## ReNa2I6 [#148], two-dimensional structure, number of layers: 2
PBE0@PBE results
ionization potential: 7.14 eV

## baddeleyite (ZrO2), (1 0 0) surface, 10.1 Å thick film
DFT-PBEsol results
ionization potential: 7.29 eV

## CaF2(0 1 0) surface [#62], 5.3 Å thick film
DFT-PBEsol results
ionization potential: 8.45 eV
experimental value: CaF2 (Fm-3m): ionisation energy = 11.96 eV (printed as work function, Fermi energy plus half the gap)

## MnCl3 [#153], two-dimensional structure, 1 layer thick
DFT (LDA) results
remark: not the ground state
ionization potential: 6.89 eV

## lonsdaleite (C) [#194], (0001) surface, film thickness: 6.2 Å, termination: H
PBE+D3(BJ) results
ionization potential: 3.56 eV

## ordered Mg0.5Cd0.5S0.5Se0.5(11-20) surface [#156], 4.2 Å thick film
DFT-r2SCAN results
ionization potential: 6.61 eV

## rhombohedral Sb [R-3m], (0001) surface, 3.7 Å film
DFT-PBEsol results
ionization potential: 5.13 eV

## Bi2ScSbTe6, gallium dopant on a bismuth site (site 2 of 2) in a sheet, 1-in-4 replacement
HSEsol results
remark: doubtful
ionization potential: 5.47 eV

## 4H-SiC [P63mc], (10-10) surface, 10.7 Å film, hydrogen-capped
DFT-PBEsol results
ionization potential: 4.99 eV

## stishovite (SiO2), (1 0 0) surface, 4.2 Å thick film
DFT-PBE results
ionization potential: 8.89 eV
experimental value: SiO2 (amorphous): ionisation energy = 9.4 eV

## delafossite LaCuO2 [R-3m], (11-20) surface, 3.8 Å film
DFT-HSE06 results
ionization potential: 5.05 eV

## ordered Sn0.5Ge0.5(11-20) surface [#186], film thickness: 8.6 Å, termination: H
DFT-r2SCAN results
ionization potential: 4.83 eV

## CaTe, (110) film, about 9 Å thick, with Cd for the outermost Ca
DFT-HSE06 results
ionization potential: 5.82 eV

## ordered Sn0.25Ge0.75S0.375Se0.625, two-dimensional structure
DFT-PBEsol results
ionization potential: 4.82 eV

## HfSSe [#164], two-dimensional structure, 1 layer thick
DFT-PBE results
remark: doubtful
ionization potential: 5.96 eV

## SnGeSe2 [Pmc21], sheet, 2 layers
DFT (LDA) results
remark: doubtful
ionization potential: 4.34 eV

## Pt3Se5S [R3], sheet, 2 layers
PBE+D3(BJ) results
remark: doubtful
ionization potential: 5.06 eV

## ordered In0.5Ga0.5Sb, (11-20) surface slab, ~9 Å thick
DFT (LDA) results
ionization potential: 4.84 eV

## ordered In0.8Ga0.2P(11-20) surface [#160], 6.2 Å thick film
DFT-r2SCAN results
ionization potential: 5.48 eV

## HfZrSeO5, sheet
HSEsol results
remark: doubtful
ionization potential: 5.54 eV

## TiNaAsCl(11-20) surface [#160], 7.0 Å thick film
DFT-PBE results
ionization potential: 3.17 eV

## α-PbO2-type GeO2(1 0 0) surface [#60], 4.3 Å thick film
HSE06@PBE results
ionization potential: 9.47 eV

## TiCl3, tin dopant on a titanium site in a sheet, x_Sn = 25%
RPBE results
ionization potential: 5.29 eV

## ordered InSe0.75S0.25 [#6], two-dimensional structure, number of layers: 2
PBEsol+D3(BJ) results
remark: doubtful
ionization potential: 5.69 eV